First-principles data

crystal; symmetry; case; theory; remark; result
Mo2C; Pbcn; Pt migration by the vacancy mechanism, on Mo's site, paired with a vacancy of Mo, axes a < c < b; PBEsol on r²SCAN geometries; the same calculation in r2SCAN missed its lab check; diffusion activation energy at constant vacancy concentration 2.39 eV
non-crystalline In–Ga–Zn oxide with [In]:[Ga]:[Zn] = 1:3:6; -; "O atom (bonded to 1 Ga and 3 Zn; 3.18 Å from the defect) at an O vacancy (charge +2; the missing O was bonded to 1 Ga and 3 Zn; nearest metals Zn at 2.3 Å, Zn at 2.5 Å, Zn at 2.6 Å, Ga at 2.8 Å and Zn at 3.2 Å)"; HSE06 on r²SCAN geometries; "such values missed their lab check; a learned potential made the glass; includes a lasting rearrangement of the glass"; ¹⁷O NMR quadrupolar coupling parameter C_Q -3.50 MHz
cubic diamond (carbon); -; vacancy next to a substitutional silicon impurity, overall spin moment 1 μB when the defect charge is +1, 2 μB when it is 0; HSE06; -; "E(1+/0) - E_VBM 0.08 eV; E_CBM - E(1+/0) 5.21 eV"
aqueous Ge(OH)3-OGe(OH)3 + HF reaction (Ge–O cleavage, GeO2 cluster model); -; 6 extra explicit H2O, [etchant] = 1 M, associative pathway; r²SCAN-D4/SMD//B3LYP-D4; this method missed its lab check; Gibbs free energy of the product complex relative to the separated reactants at 25 °C 3.6 kJ/mol
HfZrO4; Pc; Al on Hf's site next to Ti on Hf's site, polar orthorhombic phase, Hf and Zr in alternate (001) planes, charge 0, spin 1/2, about C1 symmetry, nucleus: Hf with 7 O at 2.05 to 2.30 Å, 3.61 Å from the atom with the most spin; DD-PBE0 on HSE06 geometries; "a lower, rearranged state exists; the isotropic part lacks core polarization"; "isotropic hyperfine coupling constant of ¹⁷⁷Hf -7.35 MHz; ¹⁷⁷Hf dipolar HFC A_dip (A∥ = A_iso + 2A_dip) 0.41 MHz"
(2×1) Ge(100) with one hydrogen atom chemisorbed on each atom of the surface dimers; -; "etch step (*Ge)Ge(OH)3 + H2O(g) → *GeH + Ge(OH)4(g) (H2O breaking the last Ge-Ge back bond; once the site has reacted with 2 H2O), 1.28 nm² surface cell"; rev-vdW-DF2//r²SCAN+rVV10; "r2SCAN+rVV10 missed its lab check on barriers; may include the relief of strain in an etched pit"; reverse barrier from the adsorbed products 1.23 eV
RuO4 adsorbed on a free monolayer of h-BN; -; coverage 0.74 per nm², intact; r²SCAN+rVV10; -; "net atoms-in-molecules (Bader) charge on the adsorbate -0.07 e; vacuum level shift upon adsorption 0.09 eV"
atomic B on the Al-terminated γ-TiAl(110) surface; -; indices of the four-atom cell, 1.5 B atoms/nm², most stable site; r²SCAN+rVV10 on rescaled rev-vdW-DF2 geometries; "the same calculation in rev-vdW-DF2 missed its lab check on pure metals; the slab may have a lower magnetic state"; ΔE_B = E(B*) + (3/2) E(H2, gas) − E(*) − E(BH3, gas) -0.33 eV
cubic yttrium(III) oxide; -; germanium substituting for yttrium next to aluminum substituting for yttrium, charge -1, on the Y site with 6 O at 2.25 to 2.33 Å and the Y site with 6 O at 2.28 Å, atom: O with 1 Al at 1.80 Å and 2 Y at 2.28 to 2.40 Å, 1.8 Å from the defect; r2SCAN; -; "net Bader charge on O in the ground state -1.56 e; Bader charge difference Δq of O (defective minus pristine crystal) -0.09 e"
dissociation of adsorbed Si2H6 into adsorbed SiH3SiH2 and H on the Br-covered, Si-terminated Mo3Si(110) surface (7.4 Br nm⁻²); -; surface cell area 1.35 nm²; harmonic transition-state theory on optB88-vdW//rev-vdW-DF2; "the same calculation in rev-vdW-DF2 missed its lab check on clean surfaces' barriers; the layer rearranges into a higher form than its reference, and a lower one may exist"; "log10 of the forward rate constant in s⁻¹ at 200 °C -0.4; log10 of the forward rate constant in s⁻¹ at 300 °C 1.6; log10 of the forward rate constant in s⁻¹ at 400 °C 3.0; log10 of the reactive sticking coefficient at 300 °C, neglecting site blocking by the layer -10.1"
aqueous cleavage of the Si-Si bond of SiH3-SiH3 (a cluster model of silicon) by F⁻; -; no explicit water beyond the model, etchant concentration 1 mol·L⁻¹, associative mechanism; ωB97M-V/C-PCM//B3LYP-D4; "this method missed its lab check; rough, as its top isn't a saddle; with so few waters the barrier may be far off"; "Δ‡G at 25 °C (greatest increase from the reactants or any preceding local minimum) 35.9 kJ/mol; common logarithm of the transition-state theory (TST) rate per bond per second in 1 molar etchant at 25 °C 6.5"
gallium(III) nitride (GaN); -; cadmium substituting for gallium next to arsenic substituting for nitrogen, lowest formation energy configuration for each q; r2SCAN; not checked against measurements; "relaxation volume in charge state 0 23.7 Å3; slope of the defect formation energy versus biaxial strain in the (001) plane (tensile positive) for charge state 0 -398 meV/%; strain sensitivity of the defect formation energy under [100] uniaxial tensile stress, signed minimum over orientations (q = 0) -194 meV/%; dE_f/dε for uniaxial stress ∥ [100] (ε > 0 in tension, q = 0, max. over orientations) -105 meV/%"